Computed values

Q: What does hybrid DFT (HSE06) give for BiBrCl2 (Cm)?
A: The calculated monolayer energy gap is 4.11 eV.